First-principles data

At the a mean-field microkinetic model on r²SCAN+rVV10//rev-vdW-DF2 (worse than guessing on published processes) level, thermal ALD growth of Mo on the Mo(110) surface by alternating (C5H5)2MoH2 and H₂ pulses (doses: 10 Pa for 2 s then 100 Pa for 10 s, with 5 s purges) (remark: this model missed its lab check; the model has no sink for the precursor's carbon, so any that stays limits growth; no growth of Mo, with solid C favoured; that may be false, as this functional puts deposition too far uphill) shows a net Mo loading per cycle at T = 100 °C of 0.00 atoms/nm². At the a mean-field microkinetic model on RPBE//rev-vdW-DF2 (worse than guessing on published processes) level, thermal ALD of Mo3Si on Si-terminated Mo3Si(110) from MoO2Br2, then SiH3CH3 (doses: 10 Pa for 2 s then 100 Pa for 10 s, with 5 s purges) (remark: this model missed its lab check; some by-products' volatility is assumed; saturation is unsure, as dense layers rebuild the surface; no growth of Mo3Si, with solid C favoured; that may be false, as this functional puts deposition too far uphill; not yet steady) shows a net Mo loading per cycle at T = 200 °C of 0.018 atoms/nm² and a net Si loading per cycle at T = 200 °C of 0.036 atoms/nm². At the a mean-field microkinetic model on rev-vdW-DF2 (worse than guessing on published processes) level, thermal ALD of MoSi2 on Si-terminated tetragonal MoSi2(112) from Mo(CO)6, then SiH4, then H2 (doses: 10 Pa for 2 s then 100 Pa for 10 s then 100 Pa for 10 s, with 5 s purges) (remark: this model missed its lab check; the model has no sink for the precursor's carbon, so any that stays limits growth; saturation is unsure, as dense layers rebuild the surface; no growth of MoSi2; that may be false, as this functional puts deposition too far uphill) shows a net Mo loading per cycle at T = 100 °C of 0.00 atoms/nm², a net Si loading per cycle at T = 100 °C of 0.00 atoms/nm², a net Mo loading per cycle at T = 200 °C of 0.00 atoms/nm², a net Si loading per cycle at T = 200 °C of 0.00 atoms/nm², a net Mo loading per cycle at T = 400 °C of 0.0076 atoms/nm² and a net Si loading per cycle at T = 400 °C of 0.015 atoms/nm².